First-principles data

Mo adatom on the Si-terminated (101) surface of C11b MoSi2, lowest-energy termination, no surface reconstruction by DFT (r2SCAN) (remark: this method missed its lab check on pure metals' adatoms; this ideal face wouldn't be stable in equilibrium; may not be converged with the cell's size) → effective diffusion barrier along [010], formation energy plus migration barrier, stoichiometric crystal at 300 °C 3.09 eV